DFT results

Crystal, Symmetry, Method, Result
ClHI₂K₂O₆, Pca2₁, r2SCAN shifted to the HSE06 gap, direct absorption edge (α = 1 μm⁻¹) 4.40 eV; computed E_onset − Eg 0.11 eV; direct absorption edge (α = 10 μm⁻¹) 4.47 eV; direct optical absorption coefficient α at λ = 589 nm 0.00 per μm; photovoltaic efficiency limit of a 0.5 μm film from direct optical transitions 0.0 %
Ti3Co4In, R-3m, DFT (r2SCAN), ρλ along the worst axis 31.9 ×10⁻¹⁶ Ω m²; degree of spin polarization of the current 100 %
Fr₂PtSe₂, Immm, hybrid DFT (HSE06), computed bandgap 1.89 eV
NiSiSr, C2/m, DFT (r2SCAN), enthalpy of formation -0.54 eV/atom
Al₄Au₈Y, I4/mmm, DFT (r2SCAN), bulk elastic modulus 116 GPa
CsPa₂S₅, Immm, r2SCAN+rVV10, ⟨V_Bader⟩(Cs) 33.0 Å^3; ⟨V_Bader⟩(Pa) 19.1 Å^3; ⟨V_Bader⟩(S) 27.3 Å^3
Y2PdAl, P4/mmm, DFT (r2SCAN), Y 4d PDOS at EF (states/eV/Y atom) 0.55; Pd 4d PDOS at EF (states/eV/Pd atom) 0.20; Al 3p PDOS at EF (states/eV/Al atom) 0.41
Cl₆CrK₂Rb, P2₁/c, r2SCAN+U+rVV10, principal component of the electric field gradient at the rubidium site 2.02 ×10²¹ V/m²; asymmetry parameter of the electric field gradient at Rb 0.76; Rb quadrupolar coupling magnitude 6.51 MHz; highest Rb NQR frequency 3.55 MHz; principal component of the electric field gradient at the potassium site 1.26 ×10²¹ V/m²; asymmetry parameter of the electric field gradient at K 0.86
C6H8CdN10O2, Fdd2, r2SCAN+rVV10, density of states effective mass for electrons 9.1 m0; conduction band effective density of states Nc at 300 K 6.9e+20 per cm³; energy distance from the lowest conduction band to the next 0.00 eV; hole mass 21 m0; hole density-of-states effective mass 15 m0; effective density of states at the valence band edge at 300 K 1.5e+21 per cm³
Al₉Co₃Sc₂, Cmcm, DFT (r2SCAN), enthalpy of formation -0.54 eV/atom
Al₃MgPt₄, Pmma, DFT (r2SCAN), unscreened Drude plasma frequency ħω_p 6.05 eV; lowest bare plasma energy over all polarisations 4.85 eV; position of the lowest plasmon resonance 19.36 eV; Q_LSP (−ε′/ε″) at 633 nm 0.74; fraction of incident sunlight absorbed by an opaque specimen 33 %; T_vis of a 10 nm film 34 %
AlInS₃, P2₁/m, r2SCAN+SOC, r²SCAN bandgap including SOC 2.20 eV